Simulation summary

Crystal, Symmetry, Method, Result
MnTaO3F, P-1, r2SCAN+U shifted to the HSE06 gap, long-wavelength index of refraction 1.90; optical permittivity ε_opt 3.63; RI at 589 nm 1.94; zero-frequency electronic birefringence Δn(0) 0.142; birefringence at 589 nm 0.151; Abbe number (ν_d) 35
Cs2AlF5, Pmn21, r2SCAN shifted to the HSE06 gap, long-wavelength index of refraction 1.46; optical permittivity ε_opt 2.12; RI at 589 nm 1.46; zero-frequency electronic birefringence Δn(0) 0.001; birefringence at 589 nm 0.001; Abbe number (ν_d) 96
C12H10CdCl2N6S2, P2/c, r2SCAN+rVV10 shifted to the HSE06 gap, long-wavelength index of refraction 2.03; optical permittivity ε_opt 4.11; RI at 589 nm 1.69; zero-frequency electronic birefringence Δn(0) 0.528; birefringence at 589 nm 1.019; threshold energy for direct absorption of 1 per micrometer 1.44 eV
C14H14O5, P-1, r2SCAN+rVV10 shifted to the HSE06 gap, long-wavelength index of refraction 1.83; optical permittivity ε_opt 3.36; RI at 589 nm 1.99; zero-frequency electronic birefringence Δn(0) 0.581; birefringence at 589 nm 0.899; threshold energy for direct absorption of 1 per micrometer 2.85 eV
Ba3P2S8, R-3m, r2SCAN+rVV10 shifted to the HSE06 gap, long-wavelength index of refraction 2.28; optical permittivity ε_opt 5.22; RI at 589 nm 2.39; zero-frequency electronic birefringence Δn(0) 0.027; birefringence at 589 nm 0.037; threshold energy for direct absorption of 1 per micrometer 3.19 eV
AgBF4, Pnma, r2SCAN shifted to the HSE06 gap, long-wavelength index of refraction 1.48; optical permittivity ε_opt 2.20; RI at 589 nm 1.49; zero-frequency electronic birefringence Δn(0) 0.002; birefringence at 589 nm 0.002; Abbe number (ν_d) 100
BaSe2, I4_1/amd, r2SCAN+rVV10 shifted to the HSE06 gap, long-wavelength index of refraction 2.45; optical permittivity ε_opt 6.00; RI at 589 nm 2.83; zero-frequency electronic birefringence Δn(0) 0.556; birefringence at 589 nm 0.600; threshold energy for direct absorption of 1 per micrometer 2.11 eV
LiCsTeBr6, P312, r2SCAN+rVV10 shifted to the HSE06 gap, long-wavelength index of refraction 2.06; optical permittivity ε_opt 4.25; RI at 589 nm 2.23; zero-frequency electronic birefringence Δn(0) 0.034; birefringence at 589 nm 0.059; Abbe number (ν_d) 7.3
MgAuSe2O6, C2/m, r2SCAN shifted to the HSE06 gap, long-wavelength index of refraction 2.04; optical permittivity ε_opt 4.16; RI at 589 nm 2.47; zero-frequency electronic birefringence Δn(0) 0.446; birefringence at 589 nm 1.270; threshold energy for direct absorption of 1 per micrometer 2.34 eV
Ta3ScPb4O13, R3m, r2SCAN shifted to the HSE06 gap, long-wavelength index of refraction 2.32; optical permittivity ε_opt 5.37; RI at 589 nm 2.41; zero-frequency electronic birefringence Δn(0) 0.055; birefringence at 589 nm 0.062; Abbe number (ν_d) 18
RhHg2AgF8, P2/m, r2SCAN+rVV10 shifted to the HSE06 gap, long-wavelength index of refraction 1.86; optical permittivity ε_opt 3.45; RI at 589 nm 1.94; zero-frequency electronic birefringence Δn(0) 0.115; birefringence at 589 nm 0.153; threshold energy for direct absorption of 1 per micrometer 2.40 eV
IrTiInO6, P4_2nm, r2SCAN shifted to the HSE06 gap, long-wavelength index of refraction 2.71; optical permittivity ε_opt 7.37; RI at 589 nm 3.51; zero-frequency electronic birefringence Δn(0) 0.016; birefringence at 589 nm 1.046; threshold energy for direct absorption of 1 per micrometer 1.69 eV
Na2MgMnCl6, R3, r2SCAN+U shifted to the HSE06 gap, long-wavelength index of refraction 1.69; optical permittivity ε_opt 2.87; RI at 589 nm 1.72; zero-frequency electronic birefringence Δn(0) 0.002; birefringence at 589 nm 0.001; Abbe number (ν_d) 44
ordered NaMg0.5Zn0.5F3, P2_1/c, r2SCAN shifted to the HSE06 gap, long-wavelength index of refraction 1.39; optical permittivity ε_opt 1.94; RI at 589 nm 1.40; zero-frequency electronic birefringence Δn(0) 0.001; birefringence at 589 nm 0.001; Abbe number (ν_d) 110
Ga2AgBr8, C2/m, r2SCAN+rVV10 shifted to the HSE06 gap, long-wavelength index of refraction 2.16; optical permittivity ε_opt 4.65; RI at 589 nm 2.07; zero-frequency electronic birefringence Δn(0) 0.465; birefringence at 589 nm 0.495; threshold energy for direct absorption of 1 per micrometer 1.20 eV
Zn3Ba2F10, C2/m, r2SCAN shifted to the HSE06 gap, long-wavelength index of refraction 1.53; optical permittivity ε_opt 2.35; RI at 589 nm 1.54; zero-frequency electronic birefringence Δn(0) 0.007; birefringence at 589 nm 0.007; Abbe number (ν_d) 93